Computed values

When LaPd6Sb (space group P4/mmm) is calculated with DFT-r2SCAN, the calculated band gap is 0.0 eV.
When a sheet of Nb3TeI7 (space group P3m1) (3 layers) is calculated with r²SCAN+D3(BJ) (remark: doubtful: the gap is so narrow that the bands may be crossed or inverted), the calculated band gap is 0.0 eV.